Simulation summary

Task: estimate the PBEsol on HSE06 geometries result for a nearest-neighbor V(Si)–C(Si) pair in diamond cubic silicon (charge -1, spin 1/2, about Cs symmetry, nucleus: Si with 4 Si at 2.35 to 2.36 Å, 3.81 Å from the atom with the most spin, mean of 2 alike) (remark: the isotropic part lacks core polarization).
Answer: ²⁹Si isotropic hyperfine coupling constant -29.5 MHz and anisotropic ²⁹Si hyperfine constant b (A∥ = a + 2b) -4.32 MHz